Calculated properties

tetragonal Sc5HfAg4 [P4/mmm]; BEEF-vdW; density of states within about 0.4 eV of the Fermi level 1.167 states/eV per atom